At the DD-PBE0 on HSE06 geometries level, Ca on Zr's site next to Cl on O's site in monoclinic ZrO2 in P21/c (charge 0, spin 1/2, on the O site with 3 Zr at a mean 2.09 Å, about C1 symmetry, nucleus: Zr with 6 O at 2.06 to 2.19 Å and 1 Cl at 2.48 Å, 4.42 Å from the atom with the most spin) (remark: this charge is never the stable one) shows a quadrupole coupling eQVzz/h of ⁹¹Zr of -33.4 MHz and a net spin on the atom (in its Voronoi cell) of 0.002 electrons.